DFT results

Compound	Space group	Case	Theory	B0 [GPa]	experiment
face-centered cubic Au	-	-	PBE	140	bulk modulus 172 GPa
rhombohedral Ga₂PAs	R3m	on the lattice of In2PAs	PBEsol	20	-
orthorhombic La₄Mn₃FeSi₄	Pmm2	-	PET-OMat-S (machine-learned potential)	21	-
cubic HfO₂	Fm3̄m	-	vdW-DF-cx+U	269	HfO2 (PbCl2 type, Pnma): bulk modulus 340 GPa